Calculated properties

Q: What does DFT (r2SCAN) give for Nb$_{2}$AuIn in I4/mmm, #139?
A: The bulk modulus is 165 GPa.

Task: estimate the DFT (r2SCAN) result for Ca$_{2}$Pt$_{4}$Ge$_{3}$ in Cmce, #64.
Answer: Pt–Ge nearest-neighbor distance 2.56 Å and Ca–Pt nearest-neighbor distance 2.97 Å

Task: estimate the r²SCAN+rVV10 result for SnICl in Pnma.
Answer: shear modulus 10.8 GPa, Young's modulus 26.5 GPa, negative ratio of transverse to axial strain 0.23, ρ 4.93 g/cm3, bulk modulus (K) 15.1 GPa and A^U 0.92

Q: What does r²SCAN+U give for RbCoVF$_{6}$ in C2/c, #15?
A: The average QTAIM charge of Rb is 0.94 e, the average QTAIM charge of Co is 1.56 e, the average QTAIM charge of V is 2.12 e and the average QTAIM charge of F is -0.77 e.

Q: What does DFT (r2SCAN) give for Sc$_{5}$Mg$_{4}$Zn$_{2}$ in Pbam, #55?
A: The average QTAIM charge of Sc is 1.11 e, the average QTAIM charge of Mg is -0.06 e and the average QTAIM charge of Zn is -2.65 e.

Q: What does r²SCAN+rVV10 give for K$_{3}$NpPu$_{3}$Te$_{8}$ in R-3m, #166?
A: The net spin moment is 0.8 Bohr magnetons per atom.

Task: estimate the DFT (r2SCAN) result for Zr3TaRu4 in Pmmm.
Answer: reflectance (λ = 450 nm) 51 %, reflectance (λ = 550 nm) 51 %, reflectance (λ = 633 nm) 51 % and reflectance (λ = 650 nm) 51 %

Task: estimate the DFT (r2SCAN) result for La6RhGe2S14 in P1.
Answer: C$_{44}$ 34.5 GPa, C$_{55}$ 36.3 GPa, C$_{66}$ 35.5 GPa, C$_{14}$ -0.2 GPa, C$_{15}$ -0.9 GPa and C$_{16}$ -0.9 GPa

Q: What does DFT (r2SCAN) give for Ru5Pt in Amm2?
A: The theoretical band gap is 0.0 eV.

Task: estimate the DFT (r2SCAN) result for La2Pd2O7 in Fd-3m.
Answer: average QTAIM charge of La 2.17 e, average QTAIM charge of Pd 1.50 e and average QTAIM charge of O -1.05 e

Q: What does DFT (r2SCAN) give for SrMgSn$_{3}$ in I-4m2, #119?
A: The bulk modulus is 39 GPa.

Task: estimate the r²SCAN+rVV10 result for Rb3NdY2S6 in C2/m.
Answer: b-axis hole mass m$_{h}$,b 0.66 m_e, a-axis hole effective mass 0.66 m_e and out-of-plane hole effective mass (⊥ ab) 4.2 m_e

Q: What does DFT (r2SCAN) give for KMgH$_{2}$F in P4/mmm, #123?
A: The absolute value of eQV_zz/h at the magnesium nucleus is 0.305 MHz, the highest nuclear quadrupole resonance frequency of magnesium is 0.091 MHz, the principal EFG component V$_{zz}$ at the H site is 0.56 ×10²¹ V/m², the η$_{Q}$(H) is 0.06, the absolute value of eQV_zz/h at the hydrogen nucleus is 0.039 MHz and the highest nuclear quadrupole resonance frequency of hydrogen is 0.029 MHz.

Task: estimate the DFT (r2SCAN) result for Ca$_{2}$LaPtO$_{6}$ in P2$_{1}$/c, #14.
Answer: V/N 14 Å³ per atom

Q: What does DFT (r2SCAN) give for Ca3TiTa3N8 in R-3m?
A: The average Bader volume per Ca atom is 11.6 Å3, the average Bader volume per Ti atom is 7.4 Å3, the average Bader volume per Ta atom is 10.1 Å3 and the average Bader volume per N atom is 14.3 Å3.

Q: What does DFT (r2SCAN) give for Zr$_{3}$FeAu in Fmmm, #69?
A: The net spin moment is 0.0 Bohr magnetons per atom.